First-principles data

harmonic transition-state theory on r²SCAN+rVV10//rev-vdW-DF2 gives MoF5* → MoF4* + F* on Si-terminated tetragonal MoSi2(112) with 16.9 preadsorbed Si atoms/nm² (slab cell with a surface area of 1.24 nm²) (remark: the same calculation in rev-vdW-DF2 missed its lab check on clean surfaces' barriers; the layer has a lower arrangement that the search missed; the surface itself rearranges; counts from the reactant's rearranged layer; no saddle, as the path falls straight to the products; may be too fast, as any rise to the separated fragments isn't counted) a log10 of the probability of reaction per surface impingement from the gas at 300 °C of 0.0.
binary-encounter-Bethe (BEB) theory on G0W0 levels//ωB97X-D3(BJ) gives gaseous SOF (name: fluorooxosulfur) (remark: not checked against measurements) a total electron impact ionisation cross-section at 100 eV of 5.53 Å², a total electron impact ionisation cross-section at 200 eV of 4.80 Å², a total electron impact ionisation cross-section at 500 eV of 3.02 Å² and a total electron impact ionisation cross-section at 1000 eV of 1.89 Å².
HSE06 hybrid DFT predicts that Be-Ge co-doped wurtzite GaN with 4.17% Be and 4.17% Ge on the cation sites (fully relaxed Ga44Be2Ge2N48 supercell, one special quasi-random structure) (remark: this method missed its lab check) has a theoretical band-gap energy (counting any defect levels) of 3.2 eV.
HSE06 + one-dimensional multiphonon theory gives Sc on the La site in A-type lanthanum(III) oxide (total magnetization (μB): 1 for q = +1, 0 for q = 0) (remark: the host also self-traps holes; from an extrapolated curve; such values missed their lab check badly, and real capture can be far faster) a direct multiphonon hole capture cross-section at room temperature, charge state 0 of 1.6e-15 cm², a direct multiphonon hole capture cross-section at 150 K, charge state 0 of 1.7e-15 cm², a direct multiphonon hole capture cross-section at 450 K, charge state 0 of 1.6e-15 cm², a hole capture coefficient C_p at room temperature by direct multiphonon capture, initial charge state 0 of 1.3e-08 cm³/s and an apparent activation energy E_σ for hole capture at charge 0, from the cross-section near 300 K of 0.00 eV.
HSE06 hybrid DFT predicts that C on O's site with added H near the interface of amorphous Al2O3 on β-Ga2O3(-201) (3.4 Å on the β-Ga2O3 side of interface 1) (remark: one site in one model; includes a wider rearrangement of the stack; an unsure charge correction; its depth differs with its charge; the passivant doesn't stay bonded at the defect; not checked against measurements) has a passivation reaction energy (negative if exothermic) exchanging atoms with H2 molecules (Fermi level at mid-gap of β-Ga2O3) of -0.39 eV.
LAK on r²SCAN+rVV10 geometries predicts that Cl-substituted 2H-WSe2 (P63/mmc, 6.25% of the Se sublattice, 2.0×10²¹ dopants/cm³) (layered crystal in bulk form, neutral dopant superlattice, r2SCAN+rVV10 cell parameters of the undoped host, SOC excluded) (remark: the same calculation in HSE06 missed its lab check; the sampled k-points may miss some valleys) has an electron optical effective mass (undoped host, same electron concentration, jellium background) of 0.628 m_0 and an unscreened plasma energy ħω_p of the undoped host at the same electron density in jellium of 2.10 eV.
r2SCAN meta-GGA predicts that vacancy-mediated Pt diffusion in Ti2AlC (P63/mmc) (on the Al sublattice, in a pair with one Al vacancy) (remark: not checked against measurements; activation energies built on it missed their lab check) has a barrier to migration parallel to the (001) plane of 0.91 eV and a peak energy of the highest impurity–vacancy exchange step, measured from the most strongly bound impurity–vacancy pair of 0.28 eV.
HSE06-D3(BJ) on r²SCAN+rVV10 geometries predicts that a bilayer of GaSe-type GaInSe2 (Se-Ga-In-Se from the bottom) on GaSe-type GaInSe2 (Se-In-Ga-Se from the bottom) midway between AbbA BccB and AbbA CaaC stacking (stacking sequence read from the bottom up, capital letters denote anions) (remark: not checked against measurements; sensitive to the layer spacing, which this method didn't relax) has an E − E(AbbA BccB) of 25.69 meV per unit cell.
PBEsol ΔSCF on r²SCAN+rVV10 geometries predicts that a C atom (in CH3O; bonded to 3 H and O) of reacted MeOH (split into CH3O (on Zr) and H (on O)) on clean monoclinic ZrO2(001) surface (coverage = 0.93/nm2) (remark: not checked against measurements; the surface is metastable, as it has a lower form; other products may be lower) has a binding-energy shift of the C 1s XPS peak relative to C attached to 3 H and one O in gaseous methyl alcohol of -0.84 eV.
r2SCAN meta-GGA predicts that a near-interface Ge dangling bond with two Si and one Ge back-bonds at SiO2 on strain-relaxed Si0.25Ge0.75(001) (1.4 Å into the Si0.25Ge0.75 from interface 1, total charge +1, reaction: Ge-H → bare Ge + H in a nearby bond) (remark: one path at one site in one model; only H's modes are counted; the same calculation in HSE06 missed its lab check) has a zero-point energy contribution to the forward reaction barrier for hydrogen (¹H) of -0.071 eV, a ΔE_ZPE‡ (forward, D) of -0.050 eV, a ZPE correction to the reverse activation energy (H) of -0.053 eV, a ZPVE correction to the reverse reaction barrier with D of -0.038 eV, a change in reaction energy due to zero-point energy, for hydrogen of -0.018 eV and a ΔZPE of reaction for D of -0.012 eV.
dielectric-dependent r²SCAN hybrid on r²SCAN geometries predicts that Au substituting for Al at the Al core of a 90° Shockley partial in aluminum antimonide (F-43m) (Burgers vector 1/6⟨112⟩, line along ⟨110⟩, glide plane (111), core structure: glide set, with the double-period reconstruction, one defect per 17.5 Å of line) (remark: the same calculation in r2SCAN missed its lab check in Si) has a defect–dislocation binding energy at midgap E_F, q = 0 at the core and q = -2 in the bulk, positive for attraction of 1.09 eV.
TASK gives oxygen vacancy (V_O) close to the interface between amorphous HfO2 and amorphous InGaZn4O7 (2.7 angstroms inside the InGaZn4O7 (amorphous) from interface 1) (remark: one site in one model; one charge is only metastable; the glass itself may hold the carrier; includes a wider rearrangement of the stack; an unsure charge correction; a lower structure may be missing; the same calculation in HSE06 missed its lab check) a +2/0 trap level above the valence band edge of amorphous InGaZn4O7 of 2.80 eV.
LAK on r²SCAN geometries gives an O atom (bonded to 1 In and 2 Ga at 1.84 to 2.09 Å) in amorphous In-Ga mixed oxide with a molar In-to-Ga ratio of 2:1 (pristine, quenched model 4) (remark: such values missed their lab check; a learned potential made the glass) a C_Q(¹⁷O) of 4.21 MHz.
rev-vdW-DF2 gives the reaction Si2Cl6* → 2 SiCl3* on Ni/Si-terminated NiSi(111) precovered with 1.9 acac per nm² (1.54 nm² cell, acac: acetylacetonate) (remark: DFT didn't follow the whole path; further bonds break past the saddle) a r‡(Si–Si), breaking bond of 3.04 angstrom, a ν_imag of the transition state (magnitude, slab frozen) of 90 cm-1, a net Bader charge on the adsorbate in the activated complex of -1.02 e and a zero-point energy contribution to the forward activation barrier of -0.05 eV.
r²SCAN ΔSCF on r²SCAN+rVV10 geometries predicts that a surface O atom (bonded to Si, and to In of the adsorbate; accepting an H bond from O; level with the adsorbate-free surface's top heavy atom) beside the adsorbed product of the step O-H* + InMe3 → O-InMe2* + CH4 on α-quartz SiO2(0001) with 9.7 geminal silanols per nm² (coverage 0.70 per nm²) (remark: its lab check passed, but had no case like this; the product may have lower forms) has a binding energy E_b of the oxygen 1s level with respect to the vacuum level of the surface without adsorbates (calibrated to one measured line) of 536.29 eV, a XPS chemical shift of O 1s from the substrate component of -1.71 eV, an initial-state part of BE(O 1s) − BE(substrate O 1s) of -1.21 eV and a final-state contribution to the O 1s core-level shift relative to the substrate peak of -0.50 eV.
LC-ωPBE predicts that germanium dangling bond with two Ge neighbors and one O neighbor, near the interface between Ge(001) and HfO2 (0.4 Å into the Ge from interface 2, the lower (001) face of Ge against HfO2, total charge 0, reaction: Ge• + HF → Ge-F + H) (remark: one path at one site in one model; may include a change elsewhere in the stack; not checked against measurements) has a reaction energy from isolated reactants to isolated products of 1.28 eV.